When Hg on Si's site in 4H-SiC [P63mc] (on the hexagonal site of Si, net spin 1 μB at charge -1 and 0 μB at charge -2) is calculated with HISS (remark: such values missed their lab check), the photoluminescence linewidth at 0 K for recombination of a conduction-band electron with the defect in charge state -1 is 0.35 eV and the full width at half maximum of the emission band at 0 K for hole capture at charge -2 is 0.33 eV.